Formula	Symmetry	Functional	net magnetization [μB per atom]
NaAcO2	Pnma, #62	DFT (r2SCAN)	0.00
CdMnO3	Fd-3m, #227	DFT (PBE)	0.00
KFeN2	C2/c	DFT (r2SCAN)	0.00
Ba(IO3)2·H2O	C2/c, #15	DFT (r2SCAN)	0.00
LiGdSn2	Cmcm	DFT (r2SCAN)	0.00
LuO(OH)	Pmn2_1, #31	DFT (r2SCAN)	0.00
Y2S3	Pnma, #62	DFT (r2SCAN)	0.00
CrVO3	P-1	r2SCAN+U	0.00
TiNbO4	C2/m, #12	r2SCAN+D4	0.00
calcio-olivine (Ca2SiO4)	-	hybrid DFT (HSE06)	0.00
BaSrCuO3	Imm2	DFT (r2SCAN)	0.00
Mn6FeIrGe	Pmn2_1, #31	DFT (r2SCAN)	0.00
Fe23B3C3	R3m, #160	DFT (r2SCAN)	1.98
Li2MgPb5	C2/m, #12	DFT (r2SCAN)	0.00
BaHf6S8	P-6, #174	DFT (r2SCAN)	0.00
InPaO4	I41/a	DFT (r2SCAN)	0.00